Simulation summary

crystal	system	method	remark	Al 2p3/2 binding energy (referenced to the vacuum level of the adsorbate-free surface, calibrated to one measured line) [eV]
clean α-Al2O3(0001) slab	surface Al atom (bonded to 5 O; 1.5 Å below the adsorbate-free surface's top heavy atom) beside intact adsorbed SiHCl3, adsorbate coverage of 0.73 per nm²	HSE06 ΔSCF on r2SCAN+rVV10 geometries	its lab check passed, but had no case like this; its calibration, in a metal, may not carry over; at best metastable, as a reacted form is lower; a bond of the surface opens	78.81